Computed values

| Compound | Case | Theory | Remark | Result |
|---|---|---|---|---|
| GaMe3 adsorbed on amorphous SiO2 with 4.1 F per nm² | coverage 0.69 × 10¹⁴ cm⁻², molecular state | ωB97M-V//r2SCAN+rVV10 | not checked against measurements; one small patch, and a learned potential made the glass; the surface is metastable, as it has a lower form | electronic adsorption energy ΔE$_{ads}$, exothermic negative -0.59 eV |
| AlCl3 adsorption on fluorinated rutile-phase SnO2(110) (4.7 F_t and 4.7 F_br per nm²) | coverage 0.78 per nm², intact | r2SCAN+rVV10 | not checked against measurements; the gap nearly closes, so it's sensitive to the cell and method; depends on the slab's thickness; counts from the monomer, though the vapour can be largely dimers; at best metastable, as a reacted form is lower in r2SCAN+rVV10 | electronic adsorption energy ΔE$_{ads}$, exothermic negative -1.31 eV |
| HCOOH adsorbed on chlorinated rutile TiO2(110), with 2.6 terminal Cl and 2.6 bridging Cl per nm² | coverage 0.87 per nm², intact | HSE06-D3//r2SCAN+rVV10 | not checked against measurements; depends on the slab's thickness | electronic adsorption energy ΔE$_{ads}$, exothermic negative -1.45 eV |
| PH3 adsorbed on Si(111), with one Cl on each top Si atom | coverage 0.87 per nm², intact | HSE06-D3//r2SCAN+rVV10 | not checked against measurements | electronic adsorption energy ΔE$_{ads}$, exothermic negative -0.18 eV |
| NH$_3$ at the β-Si$_3$N$_4$(0001) surface, 6.0 Si–H bonds and 6.0 NH per nm² | coverage 0.67 × 10¹⁴ cm⁻², molecular state | HSE06-D3//r2SCAN+rVV10 | not checked against measurements | electronic adsorption energy ΔE$_{ads}$, exothermic negative -0.36 eV |
| adsorbed CO$_2$ on Ru(10$\bar{1}$5) | - | rev-vdW-DF2 | this method missed its lab check | adsorbate binding energy (negative = attractive) -1.19 eV; formation energy E$_f$ with respect to gaseous H$_2$O, CH$_4$ and H$_2$ 0.79 eV |
| NH3 adsorbed on amorphous Ta2O5 with 4.7 OH per nm² | coverage 0.79 per nm², intact | HSE06-D3//r2SCAN+rVV10 | not checked against measurements; one small patch, and a learned potential made the glass; the surface is metastable, as it has a lower form | electronic adsorption energy ΔE$_{ads}$, exothermic negative -1.12 eV |
| WOCl on Si-terminated tetragonal WSi$_2$(112) | - | optB88-vdW//rev-vdW-DF2 | the same calculation in rev-vdW-DF2 missed its lab check | adsorbate binding energy (negative = attractive) -5.98 eV; energy of formation from W(s), HCl(g), H$_2$O(g) and H$_2$(g) -2.20 eV |
| CH$_2$NH* on Si-terminated CoSi$_2$(111) | - | r2SCAN+rVV10//rev-vdW-DF2 | the same calculation in rev-vdW-DF2 missed its lab check | adsorbate binding energy (negative = attractive) -1.90 eV; formation energy E$_f$ with respect to gaseous CH$_4$, NH$_3$ and H$_2$ 0.78 eV |
| InCl$_3$ on NH-terminated TiN(111), with 1 ML NH in the next-layer N sites | coverage 1.08 × 10¹⁴ cm⁻², molecular state | r2SCAN+rVV10 | not checked against measurements; an idealized termination; counts from the monomer, though the vapour can be largely dimers | electronic adsorption energy ΔE$_{ads}$, exothermic negative -1.89 eV |
| TiCl4 adsorbed on Si-terminated TiSi(210) (axes b < c < a) | - | RPBE//rev-vdW-DF2 | the same calculation in rev-vdW-DF2 missed its lab check | adsorbate binding energy (negative = attractive) -0.79 eV; formation energy, ΔE$_{form}$, using solid Ti, HCl gas and H$_2$ gas as references -5.46 eV |
| CF$_3$COOH on a clean germanium (100) surface, p(2×2) reconstruction with asymmetric (buckled) dimers | coverage 0.78 × 10¹⁴ cm⁻², molecular state | rev-vdW-DF2//r2SCAN+rVV10 | the same calculation in r2SCAN+rVV10 missed its lab check | electronic adsorption energy ΔE$_{ads}$, exothermic negative -0.62 eV |
| N$_2$ on F-precovered Ir(111) (13.6 F/nm²) | lateral cell area: 1.03 nm² | optB88-vdW//rev-vdW-DF2 | the same calculation in rev-vdW-DF2 missed its lab check on clean surfaces | adsorbate binding energy (negative = attractive) -1.04 eV; adsorption energy difference from the bare surface (positive if weaker) -0.44 eV |
| O$_3$/hydroxylated m-HfO$_2$(001), bridging OH density 7.6 nm⁻² | coverage 0.95 × 10¹⁴ cm⁻², molecular state | HSE06-D3//r2SCAN+rVV10 | not checked against measurements | electronic adsorption energy ΔE$_{ads}$, exothermic negative -0.45 eV |
| HF adsorption on the bare tetragonal-phase SrTiO$_3$(001) slab, TiO$_2$ termination | coverage 0.83 × 10¹⁴ cm⁻², molecular state | rev-vdW-DF2//r2SCAN+rVV10 | not checked against measurements; the real surface's reconstruction is left out; at best metastable, as a reacted form is lower in r2SCAN+rVV10 | electronic adsorption energy ΔE$_{ads}$, exothermic negative -0.46 eV |
| SiH$_3$N(CH$_3$)$_2$ on the Si-terminated (021) facet of TiSi$_2$ in the C49 structure (axis convention a < c < b) | - | rev-vdW-DF2 | this method missed its lab check; the surface itself rearranges | adsorbate binding energy (negative = attractive) -1.29 eV; formation energy (gas-phase reference states: CH$_4$, NH$_3$, SiH$_4$, H$_2$) 0.33 eV |
| WOF4 adsorbed on W(110) | - | rev-vdW-DF2 | this method missed its lab check | adsorbate binding energy (negative = attractive) -2.87 eV; energy of formation from W(s), HF(g), H$_2$O(g) and H$_2$(g) -4.95 eV |
| CH$_3$CH$_2$CH$_2$CH$_3$ adsorbate on a Mo/Si-terminated (110) slab of tetragonal MoSi$_2$ | - | rev-vdW-DF2 | this method missed its lab check | adsorbate binding energy (negative = attractive) -0.56 eV; reaction energy of formation from gaseous CH$_4$ and gaseous H$_2$ 1.40 eV |
| MoH2Cp2 adsorbed on Mo/N-terminated β-Mo2N(001) | - | optB88-vdW//rev-vdW-DF2 | the same calculation in rev-vdW-DF2 missed its lab check | adsorbate binding energy (negative = attractive) -3.81 eV; formation energy, ΔE$_{form}$, using solid Mo, CH$_4$ gas and H$_2$ gas as references 7.97 eV |
| HNMe2 adsorbed on fluorinated β-Ga2O3(010), with 2.9 terminal F and 8.7 bridging F per nm² | coverage 0.73 × 10¹⁴ cm⁻², molecular state | RPBE-D3//r2SCAN+rVV10 | not checked against measurements; the surface is metastable, as it has a lower form | electronic adsorption energy ΔE$_{ads}$, exothermic negative -1.91 eV |
| MeOH adsorbed on hydroxylated bixbyite Y2O3(111), with 3.1 bridging OH per nm² | coverage 0.52 × 10¹⁴ cm⁻², molecular state | HSE06-D3//r2SCAN+rVV10 | not checked against measurements; a bond of the surface opens | electronic adsorption energy ΔE$_{ads}$, exothermic negative -1.18 eV |
| adsorbed NH$_3$ on Mo(321) | - | r2SCAN+rVV10//rev-vdW-DF2 | the same calculation in rev-vdW-DF2 missed its lab check | adsorbate binding energy (negative = attractive) -1.30 eV |
| trimethylaluminium on clean GaP(110) | coverage 0.80 × 10¹⁴ cm⁻², molecular state | HSE06-D3//r2SCAN+rVV10 | the same calculation in r2SCAN+rVV10 missed its lab check; counts from the monomer, though the vapour can be largely dimers | electronic adsorption energy ΔE$_{ads}$, exothermic negative -1.59 eV |
| Ru(EtCp)2 adsorbed on hydroxylated monoclinic ZrO2(-111), with 4.5 bridging OH per nm² | coverage 0.75 × 10¹⁴ cm⁻², molecular state | rev-vdW-DF2//r2SCAN+rVV10 | not checked against measurements | electronic adsorption energy ΔE$_{ads}$, exothermic negative -0.84 eV |